DFT results

* ZrPbBr6 [P312, no. 149], 2D sheet, 3 ML: LDA ionization potential (IP) 7.11 eV
* AlLiO2(001) [P4_12_12, no. 92], 14.1 Å slab: PBEsol+D3 ionization potential (IP) 6.40 eV
* Zn3Cd2S4Se(11-20) [R3m, no. 160], 6.0 Å slab: LDA ionization potential (IP) 6.29 eV
* GaAlN2 [P3m1], (11-20) surface, 6.3 Å film: r2SCAN+D3(BJ) ionization potential (IP) 6.08 eV